Calculated properties

Calculations on a substitutional Si impurity at the P site (site 1 of 2) in F3 P3 Pb2 Ti2 (space group P2/m) (substituted fraction x = 1/9) with optB88-vdW (remark: doubtful) yield a density of states within about 0.4 eV of the Fermi level of 0.456 states/eV per atom.